Simulation summary

At the r²SCAN+rVV10 level, butanal adsorbed on amorphous SiO2 with 4.1 Si-CH3 per nm² (coverage 0.69 per nm², intact) (remark: one small patch, and a learned potential made the glass; at best metastable, as a reacted form is lower in r2SCAN+rVV10) shows a distortion energy of the surface on adsorption of 0.02 eV, an E_def(adsorbate) of 0.02 eV, an adsorbate-slab interaction energy, excluding deformation energies of -0.59 eV and a nonlocal correlation contribution to the adsorption energy (dispersion) of -0.36 eV.
At the r²SCAN+rVV10 level, TaCl5 adsorbed on AlN(0001), with NH2 on three in four of the top Al atoms and NH3 on the rest (coverage 1.00 per nm², intact) (remark: the slab has an unscreened polarization field) shows a distortion energy of the surface on adsorption of 0.22 eV, an E_def(adsorbate) of 0.35 eV, an adsorbate-slab interaction energy, excluding deformation energies of -1.24 eV, a nonlocal correlation contribution to the adsorption energy (dispersion) of -0.48 eV, a ZPE change on adsorption of 0.02 eV and a highest harmonic wavenumber of the adsorbate of 409 1/cm.